DFT results

| formula | symmetry | functional | number of electrons in occupied 5d states per Hf atom | occupied Hf 5d band center relative to the Fermi level [eV] | number of electrons in occupied 3d states per Ti atom | occupied Ti 3d band center relative to the Fermi level [eV] | number of electrons in occupied 3d states per Fe atom | occupied Fe 3d band center relative to the Fermi level [eV] |
|---|---|---|---|---|---|---|---|---|
| HfTiFeRu | P4mm | DFT-r2SCAN | 3.1 | -2.64 | 2.8 | -2.20 | 6.9 | -1.69 |